Calculated properties

Within HSE06 on r2SCAN geometries, an H atom (neighbours In at 1.78 Å (which has 4 O), Ga at 1.94 Å (4 O); nearest O at 2.36 and 2.42 Å) at an O vacancy with one H 2.6 Å away (charge -1; as H on metal; the missing O was bonded to 3 In; the metals nearest to the vacant site are In at 1.5 Å, In at 2.0 Å, In at 2.3 Å, Ga at 3.1 Å and Zn at 3.2 Å) in a-InGaZnO (In:Ga:Zn = 2:3:1) (remark: such values missed their lab check, which had only other elements; a learned potential made the glass; metals trap two of the electrons, and in HSE06 such forms are almost never as stable as charge +1) is found to have a C_Q (e²qQ/h) of ²H of 0.048 MHz and a quadrupole asymmetry parameter η of 0.61. The Au interstitial in 3C-carborundum in F-43m was studied in r²SCAN (remark: the spin is unsure; a lower state may be missing), where its no. of unpaired e⁻ (charge +1) equals 0.0. *RhCl(PF₃)₂ → *Rh(PF₃)₂ + *Cl on Rh(111) predosed with zinc to 15.9 atoms nm⁻² (1.57 nm² cell) was studied in RPBE//rev-vdW-DF2, where its E_TS − E(gas-phase reactant) equals -1.09 eV and its difference in gas-referenced transition-state energy between the covered and clean surfaces (covered − clean) equals 0.52 eV. Within PBEsol ΔSCF on r2SCAN geometries, the complex formed by Zr-site Ta and Zr-site Sr in monoclinic zirconium oxide (charge -1, atom: O with 1 Ta at 1.95 Å, 1 Zr at 2.00 Å and 1 Sr at 2.29 Å, 2.0 Å from the defect) (remark: such values missed their lab check) is found to have a ΔE_B(O 1s) relative to the same site in the perfect lattice of -0.17 eV and a ΔE_B(O 1s) relative to the perfect-crystal O site average of -0.39 eV. Within PBEsol, the 8-formula-unit BaTiO₃ perovskite supercell with 7 Ca substituted for Ba (one quasi-random cell, stress-free, space group Pm, pseudocubic axes a ≤ b ≤ c) (remark: not checked against measurements; the perovskite cell's tilts and polarity may come from its cation order) is found to have a maximum absolute deviation of the lattice angles α, β, γ from 90° of 0.2 deg. Within DD-r2SCAN, Ge-site Os in argutite (germanium oxide) (in its lowest form at each charge) (remark: the spin is unsure; the supercell may bias an open shell's anisotropy; not checked against measurements) is found to have a linear strain dependence of the formation energy under in-plane biaxial tension on (001), defect charge +1, Fermi level pinned at the valence band edge of -82 meV/% and a strain coefficient of the formation energy for uniaxial stress along [100], tension positive, charge state q = +1, E_F = VBM of -22 meV/%. zinc blende Al0.67Sc0.33N with Ca on 2.08% of the cation sites and Ti on 2.08% of the cation sites (stress-free, one quasi-random Al30Sc16TiCaN48 cell) was studied in HSE06 on r2SCAN+rVV10 geometries (remark: not checked against measurements), where its VBM relative to wurtzite, aligned at the anions equals 0.33 eV and its conduction band edge position relative to the wurtzite conduction band edge, aligned at the anions equals -0.50 eV. N on O's site near the interface of amorphous Al2O3 on amorphous InGa3Zn2O8 (5.2 Å into the amorphous Al2O3 from interface 1, at a site bonded to 4 Al) was studied in HISS (remark: one site in one model; not converged with the cell's size; the same calculation in HSE06 missed its lab check), where its disproportionation energy U_eff for 2 D^q → D^(q+1) + D^(q−1), q = 0 equals 0.58 eV. gaseous SiH2(NHtBu)2 (name: bis(tert-butylamino)silane (BTBAS)) was studied in G0W0@ωB97X-D3(BJ)//ωB97X-D3(BJ), where its vertical ionization energy from occupied level 7 (counted from the HOMO, degenerate levels as one) equals 13.0 eV, its vertical ionization energy from occupied level 8 (counted from the HOMO, degenerate levels as one) equals 13.4 eV, its vertical ionization energy from occupied level 9 (counted from the HOMO, degenerate levels as one) equals 13.9 eV, its vertical ionization energy from occupied level 10 (counted from the HOMO, degenerate levels as one) equals 14.1 eV, its vertical ionization energy from occupied level 11 (counted from the HOMO, degenerate levels as one) equals 14.4 eV and its vertical ionization energy from occupied level 12 (counted from the HOMO, degenerate levels as one) equals 15.1 eV. Within r²SCAN, a Zn atom (with a share of the trapped electrons; neighbours O at 1.97, 2.00 and 2.04 Å; nearest metal In at 2.56 Å; 4.96 Å from the defect) at interstitial H (charge -1; as a hydroxyl; nearest metals Zn at 2.6 Å, In at 2.9 Å, In at 2.9 Å, Ga at 3.0 Å and In at 3.1 Å) in a-InGaZnO (In:Ga:Zn = 3:1:1) (remark: not checked against measurements; a learned potential made the glass; it may ionize in a larger cell; metals trap two of the electrons, and in HSE06 such forms are almost never as stable as charge +1; without the cell's charged background, about 0.2 eV higher per unit of positive charge; with the core hole its sign may differ) is found to have an initial-state Zn 1s binding energy relative to the average for zinc in the defect-free film of 0.70 eV and a defect-induced initial-state shift in the Zn 1s binding energy of the same atom of 0.47 eV. Ni(tmeda)Cl₂(ads) + Zn(ads) → Ni(tmeda)Cl(ads) + ZnCl(ads) on Ni(111) (tmeda: tetramethylethylenediamine) was studied in optB88-vdW//rev-vdW-DF2 (remark: this method puts whole depositions too far uphill), where its ΔE of reaction with adsorbates at infinite separation equals -0.89 eV. Within DD-r2SCAN, the complex formed by Ga on a lattice site and Au on a lattice site in elemental silicon (net spin 1 μB at charge +1 and 2 μB at charge 0) (remark: the spin is unsure; such values missed their lab check) is found to have an E(q = +1, R_eq of q = 0) − E(q = +1, R_eq of q = +1) of 0.06 eV, an electron–phonon coupling strength (Huang–Rhys factor) in charge state +1, from the geometry of charge state 0 of 3.9, an effective harmonic phonon energy of the q = +1 potential energy curve in the +1/0 configuration coordinate diagram of 16 meV, an E(q = 0, R_eq of q = +1) − E(q = 0, R_eq of q = 0) of 0.08 eV, an electron–phonon coupling strength (Huang–Rhys factor) in charge state 0, from the geometry of charge state +1 of 4.6 and an effective harmonic phonon energy of the q = 0 potential energy curve in the +1/0 configuration coordinate diagram of 17 meV.